Calculated properties

1. C<sub>13</sub>H<sub>13</sub>BrCuN<sub>2</sub>O<sub>2</sub> (space group P-1): r2SCAN+rVV10 computed least direct gap 1.42 eV
2. Rb<sub>3</sub>YNp<sub>2</sub>Se<sub>6</sub> (space group C2/m): r2SCAN+rVV10 computed least direct gap 0.97 eV
3. AcZnAsO (space group P4/nmm): DFT-r2SCAN computed least direct gap 0.69 eV, computed band gap with spin-orbit coupling 0.56 eV
4. Mg3Hf2TiN6 (space group C2/m): DFT-HSE06 computed least direct gap 1.97 eV, computed band gap with spin-orbit coupling 1.73 eV, computed least direct gap with spin-orbit coupling 1.94 eV
5. Na<sub>2</sub>YMoO<sub>4</sub>(PO<sub>4</sub>) (space group Ibca): DFT-r2SCAN computed least direct gap 4.64 eV
6. Rb<sub>2</sub>ZrW<sub>3</sub>O<sub>12</sub> (space group C2): DFT-HSE06 computed least direct gap 4.42 eV, computed band gap with spin-orbit coupling 4.34 eV, computed least direct gap with spin-orbit coupling 4.39 eV
7. LiPdF<sub>5</sub> (space group C2/c): DFT-r2SCAN computed least direct gap 0.77 eV
8. strontium bromapatite (Sr<sub>5</sub>(PO<sub>4</sub>)<sub>3</sub>Br): DFT-r2SCAN computed least direct gap 5.91 eV
9. LaZn<sub>3</sub>As<sub>3</sub> (space group R-3): DFT-HSE06 computed least direct gap 1.41 eV, computed band gap with spin-orbit coupling 1.04 eV
10. clinopyroxene NaFeGe<sub>2</sub>O<sub>6</sub>: DFT-HSE06 computed least direct gap 4.18 eV
11. Bi<sub>2</sub>NiInO<sub>6</sub> (space group Pc): DFT-HSE06 computed least direct gap 1.16 eV, computed band gap with spin-orbit coupling 1.03 eV
12. LiAgTcCl<sub>6</sub> (space group P-31c): DFT-HSE06 computed least direct gap 2.65 eV